Simulation summary

Crystal, Space group, System, Method, Result
MgCdZnO₃, Cm, -, DFT (PBEsol), unit cell dimension a 11.10 Å; b-axis length 3.322 Å; c 4.722 Å; volumetric mass density 5.264 g/cc; average distance from each atom to its closest neighbor 2.006 Å; β (conventional cell) 115.1 °
MgCd2Se3, P3m1, P3m1 order with 17% unlike pairs, DFT (PBE), average volume per atom 28.9 Å^3/atom